Calculated properties

At the r2SCAN+U level, La₂ScTiO₆ (space group P2₁/c) shows an absolute difference between majority- and minority-spin VBM energies of 3.01 eV and an opposite-spin conduction band edge above the CBM of 0.28 eV.
At the r2SCAN+U level, Sr₃Sn₂MoO₉ (space group C2/m) shows a largest sphere-integrated spin magnetic moment of 1.08 μ_B.